Calculated properties

Crystal	System	Functional	Remark	Reaction energy (each species adsorbed separately) [eV]
Al(acac)* → Al* + acac* on the Ru(10-11) surface	acac: acetylacetonate	optB88-vdW//rev-vdW-DF2	this method puts whole depositions too far uphill	0.31